Calculated properties

PBEsol on HSE06 geometries gives a Ge–Si defect pair (Ge_Zr–Si_Zr) in monoclinic ZrO2 [P2_1/c] (charge +1, spin 1/2, about C1 symmetry, nucleus: Zr with 7 O at 2.00 to 2.44 Å, 2.12 Å from the atom with the most spin) (remark: the isotropic part lacks core polarization) a ⁹¹Zr anisotropic hyperfine coupling constant b (A∥ = a + 2b) of 0.45 MHz.
DFT-HSE06 predicts that a Ga–Ti defect pair (Ga_Hf–Ti_Hf) in Hf1 O4 Zr1 [Pc] (polar orthorhombic phase, Hf and Zr in alternate (001) planes, charge 0, spin 1/2, about C1 symmetry, nucleus: Zr with 7 O at 2.03 to 2.25 Å, 2.18 Å from the atom with the most spin) (remark: hardly checked against measurements for such a metal; a lower, rearranged state exists; the isotropic part lacks core polarization) has a ⁹¹Zr anisotropic hyperfine coupling constant b (A∥ = a + 2b) of -0.35 MHz.